Calculated properties

C15 CaAl₂ (Fd3̄m, no. 227) | DFT-r2SCAN | formation energy -0.4 eV per atom [experiment: formation enthalpy = -100 kJ/mol]